Simulation summary

compound; system; theory; calculated band gap of the thin slab before the reaction step (surface states included) [eV]; position of the slab's highest filled level on the vacuum scale prior to the reaction step [eV]; E_LUMO − E_vac of the slab before reaction [eV]; calculated E_LUMO − E_HOMO of the thin slab after the step (surface states counted, any volatile product removed) [eV]; vacuum-aligned highest occupied eigenvalue of the slab in the final state without any gas-phase product [eV]; energy of the slab's lowest unoccupied state relative to the vacuum level after reaction and removal of any gas-phase product [eV]
α-cristobalite SiO2(101) slab with 4.9 single Si–OH groups per square nanometer of surface; reaction O-H* + Si(OMe)4 + NH3 → O-Si(OMe)3* + MeOH + NH3 (first ligand exchange), lateral cell size 1.63 nm²; HSE06-D3(BJ)//r2SCAN+rVV10; 7.75; -9.20; -1.44; 7.41; -8.13; -0.72